Computed values

Compound, Space group, Theory, Mean atomic volume [A^3/atom]
monoclinic Mg2Ni2Si3, #12, PBEsol, 13.9